Calculated properties

Calculations on the (010) surface of CoNiB2 (Pmc21) (7.8 Å film) with PET-OMat-S (machine-learned potential) yield a surface energy σ of 2.15 J/m^2.

With DFT-PBE, we obtain for the (110) surface of B2 MgAg (Pm-3m) (9.3 Å film) (remark: doubtful: it includes the strain energy of another functional's geometry) a surface energy σ of 0.83 J/m^2.

Calculations on the (11-20) AlB2-type titanium diboride surface (6.0-Å-thick slab) with DFT-PBEsol yield a surface energy σ of 4.39 J/m^2.

With DFT-PBEsol, we obtain for the (10-10) surface of Al2Cu (P-3m1) (4.9 Å film) a surface energy σ of 1.19 J/m^2.

Calculations on the (110) PtPdSi surface (#216) (4.1-Å-thick slab) with DFT-PBEsol (remark: doubtful: it includes the strain energy of another functional's geometry) yield a surface energy σ of 1.60 J/m^2.

With DFT-PBEsol, we obtain for the (11-20) ScInAlN3 surface (#156) (4.7-Å-thick slab) a surface energy σ of 2.50 J/m^2.

With rev-vdW-DF2, we obtain for the (101) tetragonal diplatinum silicide surface (6.6-Å-thick slab) a surface energy σ of 1.60 J/m^2.

With vdW-DF-C09, we obtain for the (010) Zr2NiZnAl2 surface (#12) (5.7-Å-thick slab) (remark: doubtful: it includes the strain energy of another functional's geometry) a surface energy σ of 2.19 J/m^2.